Calculations on Sc3Ir4Sn in R-3m with r2SCAN yield a mean interband ε2 from 800 to 2500 nm of 36.
With r2SCAN, we obtain for La6Ir3O in Cmc21 (remark: metallic, and in good metals electrons carry most of the heat) an electronic thermal conductivity by Wiedemann Franz at 300 K of 3.1 W/(m K), a bulk over shear modulus of 4.74, a longitudinal sound speed of 3.13 km/s, a transverse sound speed of 1.27 km/s, a mean sound speed of 1.44 km/s, a Debye temperature of 141 K and a minimum lattice thermal conductivity of 0.34 W/(m K).
With r2SCAN, we obtain for RuAu3Zn6 in P21/m a plasma frequency of 4.35 eV, a rms Fermi velocity of 5.96 ×10⁵ m/s, a resistivity times mean free path of 16.8 ×10⁻¹⁶ Ω m², a lowest plasma frequency of 3.11 eV, a highest plasma frequency of 5.97 eV and a resistivity times mean free path along best axis of 9.61 ×10⁻¹⁶ Ω m².
With r²SCAN shifted to the HSE06 gap, we obtain for LaWO4F in C2/m a refractive index at 589 nm (along b) of 1.74, a refractive index at 589 nm (nearly perpendicular to the bc plane) of 1.79 and a refractive index at 589 nm (at 7° from c) of 1.81.
With r²SCAN+rVV10, we obtain for NpSb (neptunium monoantimonide) in Fm-3m an absorption of a small sphere in water (400 to 700 nm) of 12 μm²/μm³ and an absorption of a small sphere in water (700 to 1350 nm) of 5.6 μm²/μm³.
With r2SCAN, we obtain for BiSe2 (bismuth diselenide) in C2/m a r2SCAN gap without the coupling of 0.61 eV.
With r2SCAN, we obtain for CaPtRhO6 in P-31c a states at the Fermi level per eV per atom of its element (Ca 3d) of 0.030, a states at the Fermi level per eV per atom of its element (Pt 5d) of 0.17, a states at the Fermi level per eV per atom of its element (Rh 4d) of 0.26 and a states at the Fermi level per eV per atom of its element (O 2p) of 0.10.
With r2SCAN, we obtain for Cu2O3 (copper sesquioxide) in Cmmm a states at the Fermi level per eV per atom of its element (Cu 3d) of 0.22 and a states at the Fermi level per eV per atom of its element (O 2p) of 0.20.